First-principles data

| formula | system | theory | remark | Mo 3d5/2 core-level binding energy relative to EF (calibrated against one experimental peak) [eV] | ΔBE(Mo 3d5/2) vs. the substrate peak [eV] |
|---|---|---|---|---|---|
| Mo(110), with half a layer of O in threefold hollows (2×1) | surface Mo atom (bonded to O and 10 Mo, and to O of the adsorbate; 1.1 Å below the adsorbate-free surface's top heavy atom) beside intact adsorbed HCOOH, coverage 0.89 per nm² | PBEsol ΔSCF on r2SCAN+rVV10 geometries | at best metastable, as a reacted form is lower | 228.13 | 0.24 |